{"formula": "Ni3In", "sg": "I4/mmm", "xc": "PET-OMat-S (machine-learned potential)", "volume [Å³ per atom]": 13.0}
{"formula": "TaNi2Te3", "sg": "P2_1/m", "case": "ultrathin sheet, 1 layer", "xc": "HISS", "density of states within about 0.2 eV of the Fermi level [states/eV per atom]": 0.229}
{"formula": "Mg4Pd5Au (110)", "sg": "P4/mmm", "case": "6.8 Å film", "xc": "r2SCAN", "surface energy [J/m²]": 1.17}
{"formula": "SrCuCrS3", "sg": "P2_1/m", "xc": "r2SCAN", "lattice constant a [Å]": 7.565, "lattice constant b [Å]": 3.744, "lattice constant c [Å]": 8.469, "β of the conventional cell [°]": 106.7}
{"formula": "Sr2Pd3AuGa4", "sg": "P-4m2", "xc": "MVS", "density of states within about 0.4 eV of the Fermi level [states/eV per atom]": 0.483}
{"formula": "Fe8Ni (110)", "sg": "I4/mmm", "case": "11.9 Å film", "xc": "PBEsol", "surface energy [J/m²]": 2.89}
{"formula": "Ta2VCo3", "sg": "P63/mmc", "xc": "PBEsol", "volume [Å³ per atom]": 12.7}
{"formula": "Sc4SbTe3", "sg": "I4/mmm", "xc": "HSE06", "remark": "doubtful: it includes the strain energy of another functional's geometry", "formation energy [eV per atom]": -1.24}
{"formula": "RbFeO6I", "sg": "P312", "case": "(11-20) surface, 10.1 Å film", "xc": "r²SCAN+rVV10", "remark": "doubtful: it includes the strain energy of another functional's geometry", "surface energy [J/m²]": 0.98}
{"formula": "ScZr3Ru4 (10-10)", "sg": "R-3m", "case": "6.6 Å film", "xc": "HSEsol", "remark": "doubtful: it includes the strain energy of another functional's geometry", "surface energy [J/m²]": 2.86}
{"formula": "TiTaNbCo9", "sg": "Amm2", "case": "neutral V_{Co} center (next to 8 Co, 2 Nb and 2 Ti), 24-atom cell", "xc": "r2SCAN", "mean outward shift of the defect site's first shell of neighbours [Å]": -0.024, "largest shift of a host atom [Å]": 0.187}
{"formula": "ZrNi2Ge3 (101)", "sg": "I4/mmm", "case": "7.7 Å film", "xc": "PBEsol", "work function [eV]": 4.77}
{"formula": "TiMoPt2Al4", "sg": "Pmm2", "xc": "AM05", "density of states within about 0.4 eV of the Fermi level [states/eV per atom]": 0.729}
{"formula": "Ca2CdO3", "sg": "Immm", "xc": "SevenNet-l3i5+D3(BJ) (machine-learned potential)", "remark": "without LO-TO splitting", "highest zone-center phonon frequency [cm⁻¹]": 407}
{"formula": "CaAuBi2 (101)", "sg": "P4/nmm", "case": "12.6 Å film", "xc": "HISS", "remark": "doubtful: it includes the strain energy of another functional's geometry", "surface energy [J/m²]": 0.38}
{"formula": "La3W2N6 (101)", "sg": "I4/mmm", "case": "7.8 Å film", "xc": "PET-OMAD-S (machine-learned potential)", "surface energy [J/m²]": 0.98}
{"formula": "Y2Pd2Ga", "sg": "P4/mbm", "xc": "optPBE-vdW", "density of states within about 0.4 eV of the Fermi level [states/eV per atom]": 0.615}
{"formula": "NiAsS", "sg": "P213", "case": "neutral Ni vacancy, 24-atom cell", "xc": "r2SCAN", "density of states within about 0.4 eV of the Fermi level [states/eV per atom]": 0.392}
{"formula": "W2Mo3S9Se", "sg": "Cm", "xc": "r²SCAN+D3(BJ)", "remark": "doubtful", "mean electron effective mass [electron masses]": 0.67}
{"formula": "CaY2Ru", "sg": "P4/mmm", "case": "(110) surface, 7.2 Å film", "xc": "PBEsol", "density of states within about 0.2 eV of the Fermi level [states/eV per atom]": 1.125}
{"formula": "Li2RaSiS4 (100)", "sg": "I-42m", "case": "13.2 Å film", "xc": "N12", "ionization potential [eV]": 5.63}
{"formula": "HfZr3N4", "sg": "P4/mmm", "xc": "HSE06", "density of states within about 0.2 eV of the Fermi level [states/eV per atom]": 0.273}
{"formula": "YFe2O4", "sg": "C2/m", "case": "neutral V_{O} center (next to 1 Fe), 28-atom cell, from the pure elements", "xc": "PBEsol", "remark": "doubtful: a label or description may not fit the structure that was computed", "formation energy [eV]": 3.33}
{"formula": "Co3Pt3Ni2 (100)", "sg": "Immm", "case": "5.4 Å film", "xc": "HSE06", "net magnetic moment [μB per atom]": 1.18}